rMS-RPBEl predicts that CoAgSn4 in P4/mmm has an electronic DOS in a window of about ±0.2 eV centered on the Fermi energy of 0.557 states/eV per atom.
GGA-PBEsol gives Y3InN in Pm-3m a ρ(300 K) of 23 μΩ-cm.
DFT-LDA predicts that Co4Zn in I4/m (at p = 8 GPa) has an electronic DOS in a window of about ±0.2 eV centered on the Fermi energy of 1.288 states/eV per atom, a near-EF spin polarization of -64.81 % and a maximum site-projected spin moment of 1.382 μ_B.
DFT-LDA gives CsMgCuSe2 in Cmme (remark: doubtful) a direction-averaged hole mass mh (harmonic mean) of 0.836 m0.
HSE gives Ti3Mo2Si3C8 in P3m1 an electronic DOS in a window of about ±0.4 eV centered on the Fermi energy of 0.236 states/eV per atom.
HSE predicts that Ba2LaNbO6 in C2/m (-2% uniaxial strain along [100]) has a calculated smallest direct gap of 4.760 eV, an energy relative to the unstrained structure of 3.359 meV atom⁻¹ and a longitudinal stress in uniaxial tension (+) or compression (−) of -3.373 GPa.
r²SCAN predicts that In2AlN2P in P3m1 has a lattice parameter a of 3.613 Å, a cell length c of 17.88 Å, a volumetric mass density of 5.188 g/cm^3 and a mean NN distance of 2.101 Å.
GGA-PBEsol gives SrCa2Sb2 in P-3m1 an E_f of -1.0 eV atom⁻¹.
GGA-PBEsol predicts that SrAg2P2 in I4/mmm (remark: doubtful: the cell is unstable against strain in DFT) has a C11 of 138.0 GPa, a C12 of 33.79 GPa, a C13 of 67.21 GPa, a C33 of 114.2 GPa and a C44 of -43.89 GPa.
HSE06+D3(BJ) predicts that ZrPt2S2Se4 in P3m1 (+4.5% shear, axes [11-20] and [1-100]) has an electronic DOS in a window of about ±0.2 eV centered on the Fermi energy of 0.099 states/eV per atom, an energy relative to the unstrained structure of 8.255 meV atom⁻¹ and a τ of 2.971 GPa.
r2SCAN+D3(BJ)-ATM predicts that V2In2N in R-3m has an atomic volume of 16 Å³/atom.
GAM gives PbHg4SeTe4 in R3m an E_f of -0.1 eV atom⁻¹.